First-principles data

1. S diffusion along the Σ13 (320)[001] symmetric tilt grain boundary in fcc Cu: RPBE (remark: the same calculation in r2SCAN missed its lab check) energy of the substitutional S above the most stable state of S there 0.00 eV, energy of the pair of substitutional S and a vacancy on Cu sites above the most stable state of S there 0.14 eV, energy of the S interstitial or interstitialcy above the most stable state of S there 0.20 eV
2. S diffusion along the coincidence interface between Rh (111) and the N-terminated (0001) face of WC-type TaN, 16:13 lattice match, 13.9° rotation, strains of 1.5% and 1.5% in TaN: RPBE (remark: the same calculation in r2SCAN missed its lab check; an idealized interface) energy of the substitutional S above the most stable state of S there 0.08 eV, energy of the pair of substitutional S and a vacancy on Rh sites above the most stable state of S there 0.00 eV
3. S diffusion along the (20-21)[1-210] symmetric tilt grain boundary in hcp Ru: r2SCAN meta-GGA (remark: this method missed its lab check) energy of the substitutional S above the most stable state of S there 0.00 eV, energy of the pair of substitutional S and a vacancy on Ru sites above the most stable state of S there 0.68 eV, energy of the S interstitial or interstitialcy above the most stable state of S there 0.98 eV
4. S diffusion along the Σ3 (111)[1-10] symmetric tilt grain boundary in fcc Ir: RPBE (remark: the same calculation in r2SCAN missed its lab check) energy of the substitutional S above the most stable state of S there 0.00 eV, energy of the pair of substitutional S and a vacancy on Ir sites above the most stable state of S there 0.42 eV
5. S diffusion along the coincidence interface between Cu (111) and the N-terminated (0001) face of WC-type TaN, 4:3 lattice match, 30° rotation, strains of -0.6% and -0.6% in TaN: DFT (PBEsol) (remark: the same calculation in r2SCAN missed its lab check; an idealized interface) energy of the substitutional S above the most stable state of S there 0.00 eV, energy of the pair of substitutional S and a vacancy on Cu sites above the most stable state of S there 0.26 eV
6. diffusive transport of sulfur in the bulk of rhodium: r2SCAN meta-GGA (remark: this method missed its lab check) energy of the substitutional S above the most stable state of S there 0.00 eV, energy of the pair of substitutional S and a vacancy on Rh sites above the most stable state of S there 1.12 eV, energy of the S interstitial or interstitialcy above the most stable state of S there 0.86 eV